formula & symmetry & system & method & remark & result \\
\hline
LaTaO$_{4}$ & C2/c, No. 15 & - & DFT-PBEsol & - & formation enthalpy -3.33 eV per atom \\
TiMn$_{2}$Sb (110) surface & Fm$\bar{3}$m, No. 225 & t$_{film}$ = 6.4 Å & DFT-r2SCAN & doubtful & E$_{surf}$ 1.12 J/m2 \\
Pt$_{3}$Ag$_{5}$ & P4/mmm, No. 123 & - & DFT-r2SCAN & - & cell parameter a 2.815 Å; unit-cell edge length c 16.57 Å \\
LaNbPO & P4/nmm, No. 129 & - & DFT (LDA) & doubtful: it includes the strain energy of another functional's geometry & formation enthalpy -2.14 eV per atom \\
SnGe3S2Te2 & Cm & - & GW (G₀W₀@PBEsol) & doubtful: the gap is so narrow that the bands may be crossed or inverted & theoretical bandgap 0.13 eV \\
GeO & Pca2$_{1}$, No. 29 & two-dimensional (2D) nanosheet, thickness of 2 layers & DFT-HSE06 & - & electron affinity 2.63 eV \\
Hf$_{3}$Si$_{2}$ & P4/mbm, No. 127 & Au dopant on a Hf site (AuHf) (4-fold site), 1 in every 24 substituted & r²SCAN+SOC & - & D(E) averaged from about 0.4 eV below to about 0.4 eV above E$_{F}$ 0.567 states/eV per atom \\
MgScGa & P63/mmc & neutral Ga vacancy, 36-atom cell & BEEF-vdW & - & D(E) averaged from about 0.4 eV below to about 0.4 eV above E$_{F}$ 0.445 states/eV per atom \\
ThCoSb & F-43m & Ni substituting for Co, 1 in 8 & PET-OMat-S (machine-learned potential) & - & energy of substitution -0.30 eV \\
Cd5ZnSe6 & P31m & (10-10) surface, 12.8 Å film & DFT (LDA) & doubtful: it includes the strain energy of another functional's geometry & E$_{surf}$ 0.46 J/m2 \\
Mg4YPt2 & P42/mnm & - & PET-OMAD-S (machine-learned potential) & - & mean atomic volume 19.8 A^3/atom \\
Au$_{3}$In$_{2}$Bi (010) surface & Cmcm, No. 63 & t$_{film}$ = 3.8 Å & DFT-r2SCAN & - & vacuum work function 3.98 eV \\
TiSi (010) surface & Cmcm, No. 63 & t$_{film}$ = 9.3 Å & DFT-HSE06 & - & D(E) averaged from about 0.2 eV below to about 0.2 eV above E$_{F}$ 0.513 states/eV per atom \\
YScSi & I4/mmm & (100) surface, 8.3 Å film & AM05 & - & D(E) averaged from about 0.2 eV below to about 0.2 eV above E$_{F}$ 1.405 states/eV per atom \\
AlIn$_{3}$Ga$_{2}$Te$_{6}$ & Cm, No. 8 & - & DFT-PBEsol & - & mean atomic volume 26.8 A^3/atom \\
CsCrSe2 & R-3m & neutral Cs vacancy, 52-atom cell & DFT-PBEsol & - & theoretical widest gap in the density of states around E$_{F}$ 0.892 eV; theoretical E$_{LUMO}$ − E$_{HOMO}$ 0.000 eV \\
La$_{2}$Cu$_{6}$P$_{3}$ (10$\bar{1}$0) surface & P$\bar{6}$2m, No. 189 & t$_{film}$ = 18.5 Å & r²SCAN+SOC & doubtful: it includes the strain energy of another functional's geometry & E$_{surf}$ 0.93 J/m2 \\
Au$_{5}$In$_{2}$Sb$_{2}$ (11$\bar{2}$0) surface & P$\bar{3}$m1, No. 164 & t$_{film}$ = 8.2 Å & r²SCAN+rVV10 & doubtful: the cells may differ in a second way, such as a distortion that only some of them made, so their differences needn't come from the stated change & vacuum work function 4.38 eV \\
TiMoCu & P4/nmm, No. 129 & Hf dopant on a Ti site (HfTi), 1 in every 8 substituted & MACE-MPA-0 (machine-learned potential) & - & energy of substitution 0.13 eV \\
Ba$_{2}$Ag$_{3}$GaSn$_{4}$ & P$\bar{4}$m2, No. 115 & In dopant on an Ag site (InAg) (4-fold site), 1 in every 12 substituted & DFT-r2SCAN & - & D(E) averaged from about 0.4 eV below to about 0.4 eV above E$_{F}$ 0.360 states/eV per atom \\
Ti$_{5}$Se$_{4}$ & I4/m, No. 87 & Sn dopant on a Ti site (SnTi) (7-fold site), 1 in every 15 substituted & r²SCAN+D3(BJ)+SOC & - & D(E) averaged from about 0.4 eV below to about 0.4 eV above E$_{F}$ 0.654 states/eV per atom \\
L12 AuCu3 & Pm-3m & Mg substituting for Cu, 8.33% Mg & DFT-r2SCAN & - & cell parameter a 3.765 Å; average distance from the dopant site to its 12 nearest neighbors 2.695 Å; change in cell volume per atom 2.566 % \\
Ti2GaN & R3m & (11-20) surface, 7.4 Å film & DFT-HSE06 & - & vacuum work function 3.16 eV \\
PtNiZn$_{3}$ (001) surface & C2/c, No. 15 & t$_{film}$ = 8.6 Å & SG4 & doubtful: it includes the strain energy of another functional's geometry & E$_{surf}$ 1.48 J/m2 \\